When a (100) thin film of Al6Co (slab thickness ca. 9 Å, Miller indices {310} in the underlying cubic lattice, Cu substitution at the outermost Al positions) is calculated with r²SCAN+rVV10, the work function is 4.57 eV. We ran DFT-PBEsol on the (100) face of AsPRu2 [Pmn2_1, No. 31] (slab thickness = 4.8 Å) and found that its work function is 4.72 eV. When the (001) face of nickel monosilicide [Pmmn, No. 59] (slab thickness = 9.4 Å) is calculated with DFT-PBEsol, the work function is 4.59 eV. As measured, NiSi (Pnma) has a work function of 4.82 eV. When the (100) face of GeSiTi2 [C2/m, No. 12] (slab thickness = 11.1 Å) is calculated with WC, the work function is 3.71 eV. We ran rev-vdW-DF2 on a sheet of CrNbSe4 [P2/m] (2 layers) and found that its work function is 5.36 eV. We ran DFT (LDA) on the (100) face of ruthenium diboride [Pmmn, No. 59] (slab thickness = 7.1 Å) and found that its work function is 5.27 eV. We ran DFT-PBE on the (100) face of GePt2Si [Pmma, No. 51] (slab thickness = 9.9 Å) and found that its work function is 4.75 eV. We ran PBE+D3(BJ) on a two-dimensional crystal of NbSSe [P3m1, No. 156] (number of layers: 2) (remark: doubtful) and found that its work function is 4.91 eV. When the (001) face of ε-iron monosilicide [P2_13, No. 198] (slab thickness = 8.9 Å) is calculated with DFT-PBE (remark: doubtful), the work function is 4.56 eV. When a (110) thin film of AgSe (film thickness ~10 Å) is calculated with r²SCAN+SOC, the work function is 6.03 eV. When the (0001) face of C40 niobium disilicide (slab thickness = 6.6 Å) is calculated with DFT-PBE, the work function is 4.06 eV. In the lab, NbSi2 (P6222) shows a work function of 4.34 eV. When a (101) thin film of AgIn2 (~9 Å thick, outermost In replaced by Mg) is calculated with DFT-PBE, the work function is 3.64 eV. When the (110) face of CsCl-type HgLa (slab thickness = 13.8 Å) is calculated with DFT (LDA), the work function is 3.42 eV. When a two-dimensional crystal of SeTeZr [P3m1, No. 156] (1 ML) is calculated with PW91 (remark: doubtful), the work function is 4.82 eV. When the (100) face of Al5Co2 [C2/m, No. 12] (slab thickness = 11.1 Å) is calculated with DFT (LDA), the work function is 4.39 eV. When the (11-20) face of N2RuZr [R-3m, No. 166] (slab thickness = 5.0 Å) is calculated with DFT-PBE, the work function is 4.09 eV. We ran PBE+D3(BJ) on a sheet of Cd2AsI [P3m1] (3 layers) (remark: doubtful) and found that its work function is 4.29 eV. When the (100) face of AsNbP [C2/m, No. 12] (slab thickness = 11.9 Å) is calculated with DFT-PBEsol, the work function is 3.78 eV. We ran hybrid DFT (HSE06) on the (100) surface of beta-SbO2 [C2/c] (8.7 Å film) and found that its work function is 5.58 eV. When a two-dimensional crystal of SSnTe [P3m1, No. 156] (number of layers: 2) is calculated with PBEsol+D3, the work function is 4.96 eV. We ran DFT (LDA) on the (001) surface of C54 TiSi2 [Fddd] (10.6 Å film) and found that its work function is 3.95 eV. When TiSi2 (Fddd) is measured, the work function is 3.95 eV. We ran DFT (r2SCAN) on the (110) surface of rock-salt ScS [Fm-3m] (7.3 Å film) and found that its work function is 3.07 eV. We ran DFT-PBE on the (001) face of MnP-type palladium monosilicide [Pnma, No. 62] (slab thickness = 6.0 Å) and found that its work function is 4.55 eV. When the (110) face of BaGe5 [Imma, No. 74] (slab thickness = 6.3 Å) is calculated with rSCAN, the work function is 4.04 eV.